Computed values

| Compound | Symmetry | System | Method | Average nearest-neighbor distance [angstrom] | Minimum first-shell distance around Li [angstrom] | Distance from lithium to the furthest atom in its first coordination sphere [angstrom] |
|---|---|---|---|---|---|---|
| Li4Br3Cl | #221 | +3.38% [001]/[110] shear strain | DFT (PBE) | 2.716 | 2.716 | 2.716 |